Calculated properties

## Ba3NBi (P63/mmc), (10-10) face, 13.5 Å thick film
PET-MAD-S 1.6 (machine-learned potential) results
surface energy γ: 0.42 J/m2

## ordered Rb0.5K0.5H (R-3m), (11-20) face, 8.3 Å thick film
HSE06+D3(BJ) results
ionization potential: 4.02 eV